Simulation summary

Calculations on orthorhombic Y3Sc4Ga4 (space group Immm) with r2SCAN meta-GGA yield an E_f of -0.51 eV/atom.

With r²SCAN+U, we obtain for monoclinic LiTiSi2O6 (space group C2/c) an E_f of -3.06 eV/atom.